compound  case  functional  remark  ¹⁷O NMR quadrupolar coupling parameter C_Q [MHz]
amorphous InGaZnO$_{4}$ (a-InGaZnO$_{4}$)  O atom (bonded to 2 Ga and 1 Zn at 1.82 to 2.20 Å), defect-free, quenched sample 6  HSE06 on r²SCAN geometries  such values missed their lab check; a learned potential made the glass  5.80